monoclinic HfO2, Ta_Hf, net spin 0 μB at charge +1 and 1 μB at charge 0
functional: DFT-r2SCAN
remark: the host also self-traps holes; such values missed their lab check
emission width at 0 K (hole capture at charge 0): 0.52 eV